Formula & Space group & Method & Wavenumber of the most intense infrared band [cm-1] & Infrared intensity I$_{IR}$ of the strongest IR-active phonon [km/mol] & Total infrared absorption intensity [km/mol] & Highest polar LO phonon frequency [cm-1] \\
\hline
CaLaFeTiO$_6$ & Pc, monoclinic & r2SCAN+U and HSE06 & 226 & 2071 & 14387 & 747 \\
HfTiO$_4$ & I4$_1$/a, tetragonal & DFT-r2SCAN & 588 & 3397 & 7926 & 837 \\
Ag$_2$BiScS$_4$ & P2/m, monoclinic & DFT-r2SCAN & 157 & 1703 & 5302 & 296 \\
Tl$_2$CS$_3$ & C2/c, monoclinic & r2SCAN+rVV10 and r2SCAN & 887 & 836 & 2309 & 919 \\